DFT results

With PBEsol at r2SCAN's lattice, we obtain for F(O)–Hᵢ in β-Ga₂O₃ (#12) (charge 0, at a 3-fold site of O, C1 symmetry, local vibrational mode: the highest of 3, mainly a stretch of Ga-H) (remark: rough, as the stretch pulls hard on its neighbours) a ν_harm of 1727 cm-1. With LAK ΔSCF on r2SCAN geometries, we obtain for an O atom (of a hydroxyl; neighbours Ga at 2.02 Å (which has 5 O), In at 2.28 Å (6 O), In at 2.33 Å (5 O); H at 0.983 Å; 0.98 Å from the defect) at interstitial H (charge +1; as a hydroxyl; nearest metals In at 2.5 Å, In at 2.7 Å, In at 2.7 Å, Ga at 2.7 Å and Ga at 2.8 Å) in amorphous InGaZnO4 (remark: a learned potential made the glass; without the cell's charged background, about 0.2 eV higher per unit of positive charge) an O 1s core-level binding energy shift relative to the O average in the defect-free film of 1.72 eV. With hybrid DFT (HSE06), we obtain for the N(O) defect in ferroelectric orthorhombic HfO₂ (charge +2, spin 1/2, on the O site with 3 Hf at a mean 2.10 Å, about C1 symmetry, nucleus: N with 1 O at 1.39 Å and 2 Hf at 2.10 to 2.20 Å, part of the defect and with the most spin) (remark: the electron may be partly the host's own) an a_iso(¹⁴N) of 29.5 MHz, a ¹⁴N dipolar HFCC A_dip (A∥ = A_iso + 2A_dip) of 39.4 MHz, a ¹⁴N quadrupole coupling constant e²qQ/h of -7.12 MHz, a η_Q of 0.51, a Voronoi atomic spin population ρ of 0.761 electrons and a spin-up minus spin-down s occupation in the atom's PAW sphere of 0.020 electrons. With transition-state theory on rev-vdW-DF2//r2SCAN+rVV10, we obtain for the reaction N-H* + Ru(tmm)(CO)3 → N-Ru(CO)3(tmm·H)* (with one of the surface's NH2 pulled off it and onto the Ru in the product's settled form, so that the unit has no bond to the surface; Ru(tmm)(CO)3 = tricarbonyl(trimethylenemethane)ruthenium) on AlN(0001), with NH2 on three in four of the top Al atoms and NH3 on the rest (1.00 nm² cell, gas at 10 Pa) (remark: this method missed its lab check on sticking probabilities; a lower path may exist; a product has no bond to the surface, and might desorb; other bonds change too; the polar slab has an unscreened field; the product can fall back, so it assumes a further step that takes 1 s; with estimated vibrations) a log10 of the net rate per site in s⁻¹ at 150 °C, for this reaction in the absence of competing ones of -30.0, a log10 of the net rate per site in s⁻¹ at 250 °C, for this reaction in the absence of competing ones of -26.7, a log10 of the net rate per site in s⁻¹ at 350 °C, for this reaction in the absence of competing ones of -24.4 and a log10 of the net rate per site in s⁻¹ at 450 °C, for this reaction in the absence of competing ones of -22.8. With optB88-vdW//r2SCAN+rVV10, we obtain for the reaction MoCl5 → MoCl4* + Cl* at a full inhibitor layer of pivalic acid (bound by tBuCOOH + OH* → C5H9O2* + H2O; 3.6 per nm²) on amorphous Al₂O₃ surface with an OH density of 7.2 nm⁻² (1.11 nm² supercell) (remark: not checked against measurements; from a constrained structure, not a true saddle; one patch of a glass that a learned potential made; the slab has a lower form) an apparent activation energy relative to the separated reactants of 3.10 eV, an E_TS − E_IS, with the adsorbed state as initial state (IS) of 3.67 eV and a transition-state energy difference between the inhibited and uninhibited surfaces (inhibited − uninhibited, each at its best site) of 4.69 eV. Calculations on an O atom (neighbours Zn at 1.93 Å (which has 4 O), Ga at 2.03 Å (5 O), In at 2.16 Å (6 O); 3.89 Å from the defect) at an O vacancy holding one H (charge -1; as H on metal; the missing O was bonded to 1 In, 1 Ga and 1 Zn; nearest metals Zn at 1.8 Å, In at 2.3 Å, Ga at 2.8 Å, Zn at 3.2 Å and Ga at 3.5 Å) in amorphous In-Ga-Zn-O (In:Ga:Zn = 1:3:2) with LAK ΔSCF on r2SCAN geometries (remark: not checked against measurements; a learned potential made the glass; metals trap two of the electrons, and in HSE06 such forms are almost never as stable as charge +1; includes a lasting rearrangement of the glass; without the cell's charged background, about 0.2 eV higher per unit of positive charge) yield an O 1s core-level binding energy shift relative to the O average in the defect-free film of -0.63 eV. With transition-state theory on r2SCAN+rVV10, we obtain for methoxo(methyl)bis(methylcyclopentadienyl)hafnium adsorbed on a full inhibitor layer of bis(dimethylamino)dimethylsilane (bound by SiMe2(NMe2)2 → SiC6H17N2* + ½ H2; 1.9 per nm²), less one molecule per cell, on bare Ru(0001) (1.57 nm² cell, gas at 10 Pa) (remark: not checked against measurements; with estimated vibrations) a log10(equilibrium coverage) of the molecularly adsorbed species at 250 °C, as a fraction of sites and with reactions neglected of -2.2. With r2SCAN+rVV10, we obtain for Mo(CO)6 adsorbed on a full inhibitor layer of benzenethiol (bound by PhSH → C6H5* + S* + ½ H2; 2.0 per nm²) on bare Mo(110) slab (1.54 nm² supercell) (remark: not checked against measurements) an energy of molecular adsorption, with negative values meaning bound of -0.51 eV. Calculations on the reaction RuO4 → RuO3* + O* on bare Ir(111) (1.02 nm² cell) with optB88-vdW//r2SCAN+rVV10 (remark: not checked against measurements) yield a reaction energy to the adsorbed products, relative to the separated reactants of -2.79 eV. With r2SCAN+rVV10, we obtain for Mg-doped m-Hf₀.₅Zr₀.₅O₂ (P21/c), 6.25 cat% Mg, with 3.12% compensating O vacancies (Hf₁₅Zr₁₅Mg₂O₆₂ SQS supercell, one configuration, matched to the polar phase's (001) plane at -2% biaxial strain, own lowest-energy orientation) a mean net Bader charge of Mg of 1.76 e, a mean net Bader charge of Hf of 2.71 e, a mean net Bader charge of Zr of 2.67 e and a mean net Bader charge of O of -1.36 e. Calculations on an O atom (bonded to 2 Ga and 1 Zn; 3.79 Å from the defect) at an O vacancy holding one H (charge -1; as H on metal; the missing O was bonded to 2 Ga and 1 Zn; nearest metals Ga at 1.4 Å, Zn at 1.5 Å, Ga at 2.1 Å, Zn at 3.1 Å and Ga at 3.3 Å) in amorphous Ga-Zn oxide (Ga:Zn = 2:1) with DFT (r2SCAN) (remark: such values missed their lab check; a learned potential made the glass; metals trap two of the electrons, and in HSE06 such forms are almost never as stable as charge +1) yield a NQCC C_Q for ¹⁷O of 3.27 MHz and an asymmetry parameter η of the electric field gradient tensor of 0.74. With r2SCAN+rVV10, we obtain for 5-atom silver cluster on the (111) surface of copper (most stable isomer lying flat on the surface) a shortest intracluster Ag–Ag distance of 2.78 Å, a distance to the nearest surface Cu atom of 2.51 Å, a q_B(cluster) of -0.11 e, a Hirshfeld-partitioned net spin moment on the supported cluster of 0.0 μB and an energy to detach the cluster from the support with its shape held frozen (positive if bound) of 7.79 eV.